Computed values

When HfAu₂Zn₃ in P6/mmm is calculated with DFT (r2SCAN), the theoretical band gap is 0.00 eV. We ran r2SCAN+rVV10 on La₃SbSe₂ in Immm and found that its unscreened plasma energy of free electrons is 4.38 eV, its least unscreened plasma energy over polarisations is 4.17 eV, its lowest plasmon is 1.51 eV, its width of clear window above plasmon is 0.00 eV, its sunlight absorbed by an opaque piece is 58 % and its daylight through a 10 nm film is 60 %.